zinc-blende ZnS, Mn diffusing interstitially, q = +2, unpaired electrons: 5 by RPA+ on HSE06's orbitals (remark: this method missed its lab check) → migration energy for three-dimensional diffusion 0.87 eV